Simulation summary

melt-quenched amorphous hafnium aluminum zirconium oxide (Al/(Hf+Al+Zr) = 0.24, Zr/(Hf+Al+Zr) = 0.24) | r²SCAN with HSE06's shift (remark: a learned potential made the glass) | theoretical optical band gap E_g from the Tauc plot: 5.327 eV | optical constant n at 633 nm: 2.045
melt-quenched amorphous YHfAlON (31.2 at.% Y, 9 at.% Hf, 2.6 at.% Al, 34.3 at.% O and 22.9 at.% N) | r²SCAN with HSE06's shift (remark: a learned potential made the glass) | theoretical optical band gap E_g from the Tauc plot: 3.288 eV | optical constant n at 633 nm: 2.279
amorphous Sb46Se54 | r²SCAN with HSE06's shift (remark: a learned potential made the glass; this method failed a lab check: Tauc gap, between like materials) | theoretical optical band gap E_g from the Tauc plot: 1.009 eV
amorphous Si69B31 oxide | r²SCAN with HSE06's shift (remark: a learned potential made the glass) | theoretical optical band gap E_g from the Tauc plot: 8.426 eV | optical constant n at 633 nm: 1.465
melt-quenched amorphous SiBON (31.5 at.% Si, 8.4 at.% B, 29.5 at.% O and 30.7 at.% N) | r²SCAN with HSE06's shift (remark: a learned potential made the glass) | theoretical optical band gap E_g from the Tauc plot: 4.918 eV | optical constant n at 633 nm: 1.776
melt-quenched amorphous Te-Si-Sn (34 at.% Si and 7 at.% Sn, balance Te) | r²SCAN with HSE06's shift (remark: a learned potential made the glass; this method failed a lab check: Tauc gap, between like materials) | theoretical optical band gap E_g from the Tauc plot: 1.126 eV
amorphous Sn53Zn31W16 oxide | r²SCAN with HSE06's shift (remark: a learned potential made the glass) | theoretical optical band gap E_g from the Tauc plot: 3.253 eV | optical constant n at 633 nm: 2.047
melt-quenched amorphous silicon aluminum magnesium oxide (Al/(Si+Al+Mg) = 0.2, Mg/(Si+Al+Mg) = 0.09) | r²SCAN with HSE06's shift (remark: a learned potential made the glass) | theoretical optical band gap E_g from the Tauc plot: 6.761 eV | optical constant n at 633 nm: 1.497